DFT results

Crystal	Theory	Remark	Pt-H distance (new bond in the first product) [Å]	Pt-H Mayer bond order (new bond in the first product)	Hirshfeld charge on the Pt in the first product [e]
ligand redistribution PtF6(g) + SiH(CH3)3(g) → PtHF5(g) + SiF(CH3)3(g)	ωB97X-D3(BJ)	a species has a lower, rearranged form	1.54	0.87	0.90